According to non-SCC DFTB (tight binding), O2Si in Ibam (-1.2% uniaxial strain parallel to [100]) has a strain energy Es of 0.277 meV/atom and a uniaxial normal stress (compression negative) of -0.573 GPa.
At the MACE-MPA-0 (machine-learned potential) level, MgHgSn2P4 in I-4 (-0.8% uniaxial strain along [001]) shows a strain energy Es of 0.193 meV/atom and a uniaxial normal stress (compression negative) of -0.307 GPa.
According to rev-vdW-DF2, Ga2Te3 in I41md (-1.5% biaxial strain in the (001) plane) has a strain energy Es of 3.273 meV/atom and a mean in-plane stress (negative in compression) of -0.946 GPa.
According to MACE-MPA-0 (machine-learned potential), ordered Sn0.375Si0.125Ge0.5 in Amm2 ((100) plane strained biaxially by -0.5%) has a strain energy Es of 0.370 meV/atom and a mean in-plane stress (negative in compression) of -0.434 GPa.
At the DFT-HSE06 level, SrMoF6 in P312 (+1.6% biaxial strain in the (11-20) plane) (remark: doubtful: the cells may differ in a second way, such as a distortion that only some of them made, so their differences needn't come from the stated change) shows a strain energy Es of 1.001 meV/atom and a mean in-plane stress (negative in compression) of 0.776 GPa.
At the SCAN level, rock-salt MgSe ((110) plane strained biaxially by +1.5%) shows a strain energy Es of 3.936 meV/atom and a mean in-plane stress (negative in compression) of 2.100 GPa.
At the LAK level, rutile HfO2 in P42/mnm (+1% biaxial strain in the (001) plane) shows a strain energy Es of 2.458 meV/atom and a mean in-plane stress (negative in compression) of 3.877 GPa.
According to DFT-PBEsol, LuSe8V2Y in I-4 ((001) plane strained biaxially by +1.5%) has a strain energy Es of 3.071 meV/atom and a mean in-plane stress (negative in compression) of 1.362 GPa.
According to DFT-r2SCAN, AlO6Pb2Ta in Fm-3m (biaxially strained by -3% in the (001) plane, cell otherwise fixed) has a strain energy Es of 34.38 meV/atom and a mean in-plane stress (negative in compression) of -16.00 GPa.
According to MACE-MPA-0 (machine-learned potential), BBiS4Sr in C2/m ((100) plane strained biaxially by +2.4%) has a strain energy Es of 4.964 meV/atom and a mean in-plane stress (negative in compression) of 1.307 GPa.
At the PET-OMat-S (machine-learned potential) level, alpha-SnS in Pnma (+2% uniaxial strain along [001], other dimensions held) shows a strain energy Es of 0.619 meV/atom and a uniaxial normal stress (compression negative) of 0.405 GPa.
At the DFT-r2SCAN level, ordered Mg0.25Cd0.75Te in Pmm2 (shear strain of +2.4% between the [001] and [010] directions) shows a strain energy Es of 1.223 meV/atom and a shear stress τ of 0.468 GPa.
According to DFT-PBEsol, Cu8NiPt in P4/m ((001) plane strained biaxially by +1.6%) has a strain energy Es of 2.392 meV/atom and a mean in-plane stress (negative in compression) of 1.980 GPa.
At the GFN1-xTB (tight binding) level, ordered Si0.5Sn0.5 in P3m1 ((10-10) plane strained biaxially by +2.4%) shows a strain energy Es of 8.747 meV/atom and a mean in-plane stress (negative in compression) of 2.228 GPa.
According to PET-OMAD-S (machine-learned potential), ReB2-type RuB2 in P63/mmc (+2% uniaxial strain along [0001], other dimensions held) has a strain energy Es of 7.676 meV/atom and a uniaxial normal stress (compression negative) of 13.95 GPa.
According to DFT (LDA), Ca2Si in Fm-3m (+4.5% uniaxial strain along [001]) has a strain energy Es of 14.40 meV/atom and a uniaxial normal stress (compression negative) of 3.616 GPa.
According to GFN1-xTB (tight binding), ordered In0.5Al0.5P0.5As0.5 in Pmm2 (under uniaxial strain of +1.5% in the [001] direction, other dimensions fixed) has a strain energy Es of 1.322 meV/atom and a uniaxial normal stress (compression negative) of 1.181 GPa.
At the r2SCAN+D3(BJ)+SOC level, Ag2CdS4Si in Pmn2_1 (biaxially strained by +2.4% in the (010) plane, cell otherwise fixed) shows a strain energy Es of 10.35 meV/atom and a mean in-plane stress (negative in compression) of 3.039 GPa.
According to PET-OMAD-S (machine-learned potential), zinc-blende AlP ((111) plane strained biaxially by +1.5%) has a strain energy Es of 4.979 meV/atom and a mean in-plane stress (negative in compression) of 2.550 GPa.
At the DFT-PBEsol level, CuIn3Sb2Te2 in P-4m2 (under uniaxial strain of -3% in the [100] direction, other dimensions fixed) shows a strain energy Es of 7.121 meV/atom and a uniaxial normal stress (compression negative) of -2.465 GPa.
At the DFT-PBEsol level, ordered ZnS0.5Te0.5 in P3m1 (under uniaxial strain of +3% in the [0001] direction, other dimensions fixed) shows a strain energy Es of 6.499 meV/atom and a uniaxial normal stress (compression negative) of 3.431 GPa.
At the DFT-PBEsol level, hexagonal diamond Si in P63/mmc (+0.75% biaxial strain in the (0001) plane) shows a strain energy Es of 1.508 meV/atom and a mean in-plane stress (negative in compression) of 1.652 GPa.
At the r2SCAN+rVV10 level, Al5Ga2P4Sb3 in R3m ((11-20) plane strained biaxially by +3%) shows a strain energy Es of 19.75 meV/atom and a mean in-plane stress (negative in compression) of 4.235 GPa.
At the r2SCAN+D3(BJ)-ATM level, AlAsIn3N2P in P1 (-3% uniaxial strain parallel to [001]) shows a strain energy Es of 6.529 meV/atom and a uniaxial normal stress (compression negative) of -3.581 GPa.